Simulation summary

We ran PBEsol on HSE06 geometries on Te on Si's site in diamond cubic Si (Fd-3m) (charge +1, spin 1/2, about Td symmetry, nucleus: Si with 4 Si at 2.35 to 2.36 Å, 3.87 Å from the atom with the most spin, mean of 12 alike) (remark: probably depends on the cell's size; sensitive to the k-mesh) and found that its Voronoi atomic spin population ρ is 0.008 electrons.